Formula, Space group, Case, Method, Remark, Result
hexagonal CaMgGe, P-62m, "ε_[0001] = +0.8%, uniaxial", DFT-r2SCAN, -, "median ħω of optical transitions 2.324 eV; E_strain 0.388 meV atom⁻¹; uniaxial stress (+ tensile, − compressive) 0.784 GPa"
PdNb2S6, C2/m, +2.4% biaxial strain in the (010) plane, r²SCAN+D3(BJ), -, d_max from Pd to its first coordination shell 2.360 Å; perpendicular strain ε⊥ along the (010) normal -0.531 %
tetragonal Sn2HfO4, P4_2/mbc, -, MACE-MPA-0 (machine-learned potential), without LO-TO splitting, highest phonon wavenumber at q = 0 (without LO–TO splitting) 592 cm^-1
tetragonal Hf5Cd4Al, P4/mmm, -, PET-MAD-S 1.6 (machine-learned potential), -, cell volume per atom 20 A^3/atom